1. TaNb₂Au₆ [R3̄m], pressure: 6 GPa: PBEsol volume 16.4 A^3/atom